According to DFT (PBEsol), AlSi₂Sr (P3̄m1, no. 164) has an electronic density of states near the Fermi level (within about 0.4 eV) of 0.230 states/eV per atom, a Hill-averaged shear modulus G_H of 35.02 GPa, an isotropic Young's modulus in the Voigt–Reuss–Hill (VRH) scheme of 87.74 GPa, a C11 of 119.5 GPa, a C12 of 48.79 GPa and a C13 of 31.79 GPa. At the DFT (r2SCAN) level, a (100) slab of As₄In₅P (I4/mmm, no. 139) (7.9 Å film) (remark: doubtful) shows an electronic density of states near the Fermi level (within about 0.2 eV) of 0.411 states/eV per atom.